Calculated properties

- hafnium titanate [P-4m2, #115]: LDA calculated band gap 2.31 eV; vs expt.: HfTiO4 (orthorhombic, Pbcn): optical gap 3.42 eV (film, annealed, indirect allowed transition, XPS Hf:Ti 0.38:0.62, optical absorption)
- GeS2, sheet, +3% uniaxial strain in its plane, at right angles to a shortest lattice vector, other dimensions held: r2SCAN ionization energy 5.95 eV
- titanium monosilicide [Cmmm, #65], (010) plane strained biaxially by +4.5%, remaining dimensions unchanged: RPBE (remark: without LO-TO splitting) top optical phonon 278 cm-1
- Al1 As1 In1 P1 [R3m, #160], +2% equibiaxial strain in (0001): PET-OMAD-S+D3(BJ) (machine-learned potential) volume 24.0 Å³/atom